## Tl2SnF2Cl4 in C2/m, Hg substituting for Tl, 1 in 8
r2SCAN results
net spin magnetisation per cell: 1 Bohr magnetons
highest spin magnetic moment among all atomic sites: 0.558 Bohr magnetons